Computed values

GeSiC2 (R3m), (11-20) face, 4.7-Å-thick slab by PBEsol → work function 5.03 eV